DFT results

We ran PBEsol + Landauer transport on titanium at a Σ3 (110) twist grain boundary in body-centered cubic molybdenum (on Mo sites, solute coverage 4.75 atoms/nm²) (remark: the same calculation in r2SCAN missed its lab check on pure metals' clean boundaries; the solute hardly binds there; the solute's site lies off the boundary plane; the solute changed the boundary's structure; may not be converged) and found that its added area-specific resistance vs. the undoped boundary is 0.228 fΩ m², its resistance–area product (RA) is 0.969 fΩ m², its mean probability of electron backscattering at the interface is 53.7 % and its area-normalized Landauer conductance is 0.5544 ×10¹⁵ S/m².

We ran LAK + Landauer transport on the asymmetric Σ75 grain boundary (3 -4 0)/(2 -11 10) (52.2°) of Cu (fcc) with H at the interface (lowest configuration found in the search, areal density 8.34 solute atoms/nm²) (remark: the same calculation in r2SCAN missed its lab check on pure metals' clean boundaries; a lower structure may exist) and found that its added area-specific resistance vs. the undoped boundary is 0.222 fΩ m², its resistance–area product (RA) is 0.424 fΩ m², its mean probability of electron backscattering at the interface is 33.1 % and its area-normalized Landauer conductance is 0.7804 ×10¹⁵ S/m².

When Mo guest atoms at the symmetric (10-12)[1-210] tilt boundary of hcp Ru (on Ru sites, solute coverage 5.84 atoms/nm²) is calculated with LAK + Landauer transport (remark: the same calculation in r2SCAN missed its lab check on pure metals' clean boundaries; may not be converged), the added area-specific resistance vs. the undoped boundary is -0.008 fΩ m², the resistance–area product (RA) is 0.542 fΩ m², the mean probability of electron backscattering at the interface is 48.6 % and the area-normalized Landauer conductance is 0.8972 ×10¹⁵ S/m².

We ran PBEsol + Landauer transport on O (interstitial) at a grain boundary in NiAl (CsCl prototype, symmetric tilt, Σ5 (310)[001]) (boundary loaded with 3.86 solute atoms per nm²) (remark: the same calculation in r2SCAN missed its lab check on pure metals' clean boundaries; the solute changed the boundary's structure) and found that its added area-specific resistance vs. the undoped boundary is 0.406 fΩ m², its resistance–area product (RA) is 0.962 fΩ m², its mean probability of electron backscattering at the interface is 49.2 % and its area-normalized Landauer conductance is 0.5111 ×10¹⁵ S/m².

We ran r2SCAN + Landauer transport on the CsCl-type RuAl Σ3 (112)[1-10] symmetric tilt boundary with Ru replacing Al (boundary loaded with 4.59 solute atoms per nm²) (remark: this method missed its lab check on pure metals' clean boundaries; may not be converged) and found that its added area-specific resistance vs. the undoped boundary is 2.17 fΩ m², its resistance–area product (RA) is 2.82 fΩ m², its mean probability of electron backscattering at the interface is 79.4 % and its area-normalized Landauer conductance is 0.2814 ×10¹⁵ S/m².

When hydrogen at the Σ3 (111) coherent twin boundary with a [1-10] tilt axis in fcc rhodium (interstitial, 1.33 solute atoms/nm²) is calculated with PBEsol + Landauer transport (remark: the same calculation in r2SCAN missed its lab check on pure metals' clean boundaries; the solute hardly binds there; the solute's site lies off the boundary plane; may not be converged), the added area-specific resistance vs. the undoped boundary is 0.0027 fΩ m², the resistance–area product (RA) is 0.0807 fΩ m², the mean probability of electron backscattering at the interface is 15.1 % and the area-normalized Landauer conductance is 1.867 ×10¹⁵ S/m².